Simulation summary

SCAN gives Ca2Sb2O2Se3 (C2/m) a harmonic mean of the directional hole effective masses of 0.224 m_0.
DFT-PBEsol gives Al2In2AsSb3 (C2) a harmonic mean of the directional hole effective masses of 0.079 m_0, a G_VRH of 26.29 GPa, a Hill Young's modulus EH of 67.41 GPa, a largest normal-mode wavenumber at the simulation cell's Brillouin-zone center of 327.3 1/cm, an E_mix (ref. In4AsSb3 and Al4AsSb3, both I-42m) of 0.231 meV atom⁻¹ and a Poisson's ratio (Hill) of 0.282.
DFT-PBEsol gives Au2Ba8P2TeSeS2 (Pm, #6) (remark: doubtful: the gap is so narrow that the bands may be inverted) a harmonic mean of the directional hole effective masses of 0.477 m_0.
EV93 predicts that a 2D sheet of SbSeCl (P2_1/m, #11) (1L) has a harmonic mean of the directional hole effective masses of 0.961 m_0.
DFT-r2SCAN predicts that Pb6TeSe3Br4 (P1, #1) has a harmonic mean of the directional hole effective masses of 0.410 m_0 and an E_mix (ref. Pb3Te2Br2 and Pb3Se2Br2, both C2/m) of 4.668 meV atom⁻¹.
SCAN+rVV10 predicts that Ga2Ca3P4 (C2/c, #15) has a harmonic mean of the directional hole effective masses of 0.315 m_0.
DFT-PBEsol predicts that Al2SrS2Se2 (Cccm, #66) has a harmonic mean of the directional hole effective masses of 0.744 m_0, a G_VRH of 22.78 GPa, a Hill Young's modulus EH of 56.86 GPa, a largest normal-mode wavenumber at the simulation cell's Brillouin-zone center of 474.8 1/cm, a Poisson's ratio (Hill) of 0.248 and a longitudinal sound speed in the polycrystalline material of 4.394 km/s.
WC gives ZnLi2SiS2Te2 (C2, #5) a harmonic mean of the directional hole effective masses of 1.092 m_0.